First-principles data

compound  case  theory  remark  result
an O vacancy with added S near the interface of amorphous Al2O3 on amorphous In3GaZn2O8  0.4 Å into the amorphous Al2O3 from interface 1  HISS  one site in one model; the passivant doesn't stay bonded at the defect; its depth differs with its charge; the same calculation in HSE06 missed its lab check  E_t − E_v (+4/+2), a-In3GaZn2O8 2.02 eV
W_In near the a-HfO2/a-In3GaZn2O8 interface  in the amorphous In3GaZn2O8, 3.0 Å away from interface 1  HSE06  one site in one model; the glass itself may hold the carrier; this method missed its lab check  E_t − E_v (+3/+2), a-In3GaZn2O8 1.99 eV